DFT results

ordered Cd0.25Hg0.75Se in P-43m, cubic (-1.5% biaxial strain in the (001) plane) was studied in Stillinger-Weber (force field), where its lowest optical phonon at the zone centre (negative if imaginary) equals 65.90 cm⁻¹.
Within r²SCAN, Mg3Sb2P4 in P-43m, cubic (+3.6% biaxial strain in the (001) plane, other dimensions held) is found to have a lowest optical phonon at the zone centre (negative if imaginary) of -35.18 cm⁻¹.
Within CHGNet 0.3.0 (machine-learned potential), Na2TaOsO6 in R-3, rhombohedral is found to have a lowest optical phonon at the zone centre (negative if imaginary) of 61.56 cm⁻¹.
Within GGA-PBEsol, a free-standing 2D crystal of SnO (+1.6% biaxial strain in its plane) is found to have a lowest optical phonon at the zone centre (negative if imaginary) of 94.01 cm⁻¹.
Within CHGNet 0.3.0 (machine-learned potential), a sheet of Hf2ZrS2Se4 (+2.25% uniaxial strain in its plane, at right angles to a shortest lattice vector, other dimensions held) is found to have a lowest optical phonon at the zone centre (negative if imaginary) of 49.16 cm⁻¹.
Within RPBE, Co2FeSi in Fm-3m is found to have a lowest optical phonon at the zone centre (negative if imaginary) of 233.6 cm⁻¹.
Within LDA, AgAl3 in P4/mmm, tetragonal is found to have a lowest optical phonon at the zone centre (negative if imaginary) of 72.74 cm⁻¹.
wurtzite InSb in P63mc (-1.5% biaxial strain in the (0001) plane) was studied in GGA-PBEsol, where its lowest optical phonon at the zone centre (negative if imaginary) equals 28.91 cm⁻¹.
Within Vashishta (force field), zinc-blende InP in F-43m (-3% biaxial strain in the (001) plane) is found to have a lowest optical phonon at the zone centre (negative if imaginary) of 332.0 cm⁻¹.
Within rev-vdW-DF2, lonsdaleite Ge (+2% uniaxial strain along [11-20]) is found to have a lowest optical phonon at the zone centre (negative if imaginary) of 47.16 cm⁻¹.
Within GGA-PBEsol, ZrCu2Au in Fm-3m is found to have a lowest optical phonon at the zone centre (negative if imaginary) of 133.8 cm⁻¹.
Rh5PtB6 in R32, rhombohedral was studied in MACE-MPA-0 (machine-learned potential), where its lowest optical phonon at the zone centre (negative if imaginary) equals 88.75 cm⁻¹.
Within GGA-PBEsol, cubic BaTiO3 is found to have a lowest optical phonon at the zone centre (negative if imaginary) of -197.6 cm⁻¹, a mean electronic relative permittivity of 6.796, a long-wavelength refractive index (mean over directions) of 2.607 and a birefringence (extraordinary less ordinary index) of 0.000. In the lab, it shows a refractive index of 2.4 (cubic, single crystal, approximate, above Curie point, interferometry). In the lab, BaTiO3 (P4mm) shows an electronic permittivity of 5.8 (from n squared). In the lab, BaTiO3 (tetragonal, P4mm) shows a size of the birefringence of 0.055 (single crystal, 298 K, negative, n_c - n_a = -0.055).
Au3Cu in Pm-3m, cubic (+2% uniaxial strain along [001], other dimensions held) was studied in r²SCAN, where its lowest optical phonon at the zone centre (negative if imaginary) equals 72.58 cm⁻¹.
Ti4Co5Pt in P4/mmm, tetragonal was studied in SevenNet-l3i5 (machine-learned potential), where its lowest optical phonon at the zone centre (negative if imaginary) equals 46.09 cm⁻¹.
Ta2O5 in I4/mmm, tetragonal was studied in LDA, where its lowest optical phonon at the zone centre (negative if imaginary) equals -180.5 cm⁻¹ and its mean electronic relative permittivity equals 4.216. As measured, Ta2O5 (phase not stated) has an electronic permittivity of 4.8.